First-principles data

Q: What does HSE06 give for BInPSb in P2<sub>1</sub>/m?
A: The calculated band-gap energy is 0.00 eV.